Calculations on CsVCl3 in P63/mmc with r²SCAN+SOC yield an orbital moment of V for c-axis magnetisation of -0.023 μ_B and an orbital moment per V atom (M ∥ a) of -0.021 μ_B.